an amorphous Si₀.₇Zr₀.₃O₂/4H-SiC gate stack was studied in r²SCAN (remark: a learned potential made the glass), where its density of the dielectric equals 2.932 g/cm3 and its ε∞ of the gate dielectric equals 2.623.
Within r2SCAN+rVV10, the Nb₃S₄(101̄0)/AgAlS₂(101) interface is found to have a minimum atom–atom distance between film and substrate of 2.45 Å and a dipole-induced potential shift at the interface of -0.97 eV.
Within HSE06+SOC, the junction between In₀.₆₂₅Al₀.₃₇₅As₀.₅₆₂₅Sb₀.₄₃₇₅ and AlGaSb (6.25% Al) (substrate: InAs₀.₆₈₇₅Sb₀.₃₁₂₅(001)) is found to have an electron barrier from In₀.₆₂₅Al₀.₃₇₅As₀.₅₆₂₅Sb₀.₄₃₇₅ into Al₀.₀₆₂₅Ga₀.₉₃₇₅Sb of 0.180 eV, a hole barrier from In₀.₆₂₅Al₀.₃₇₅As₀.₅₆₂₅Sb₀.₄₃₇₅ into Al₀.₀₆₂₅Ga₀.₉₃₇₅Sb of -0.404 eV, a calculated band gap of In₀.₆₂₅Al₀.₃₇₅As₀.₅₆₂₅Sb₀.₄₃₇₅ of 0.621 eV and a calculated band gap of Al₀.₀₆₂₅Ga₀.₉₃₇₅Sb of 0.397 eV.
the amorphous Al₂O₃/Pd₃Pt interface was studied in r2SCAN with HSE06 band edges (remark: a learned potential made the glass; doubtful), where its Schottky barrier height for holes equals 3.25 eV.